Calculated properties

When gaseous GeF2Br (name: bromodifluorogermyl radical) is calculated with ωB97X-D3(BJ), the harm. freq. (mode 1/6, ascending) is 138 cm-1, the harm. freq. (mode 2/6, ascending) is 177 cm-1, the harm. freq. (mode 3/6, ascending) is 238 cm-1, the harm. freq. (mode 4/6, ascending) is 320 cm-1, the harm. freq. (mode 5/6, ascending) is 706 cm-1 and the harm. freq. (mode 6/6, ascending) is 715 cm-1.

We ran rev-vdW-DF2 on the band of the twist of SiH2 bonded to two Si (one mode per cell) at the reacting site before the step H* + H* → H2(g) (with one atom from each of two neighbouring top atoms that aren't dimerised (SiH-H and GeH-H); each site atom also has an outer H) on H-covered Si(001)-2×1 (2.4 nm² cell) and found that its harmonic normal-mode frequency is 580 cm-1.